Simulation summary

Crystal & Symmetry & System & Method & Calculated smallest direct gap [eV] \\
\hline
Li2HgSnSeTe3 & Cm, monoclinic & ε = +2.4% along [010], all other strain components zero & DFT (LDA) & 0.309 \\
Ba2H3Br & P-3m1, trigonal & applied [11-20]–[1-100] shear of +3% & GW (G₀W₀@PBE) & 3.865 \\
CsBa2O6At & R-3, rhombohedral & using the RbBa2O6At cell parameters & HISS & 4.725 \\
SrZrTeO6 & P312, trigonal & - & OFR2 & 2.892 \\